DFT results

monoclinic HfO2 (space group P2_1/c), (Ba_Hf + W_Hf) complex
functional: hybrid DFT (HSE06)
remark: the host may rearrange around Ba_Hf–W_Hf(+2)
total magnetisation (charge state +2): 2 μ_B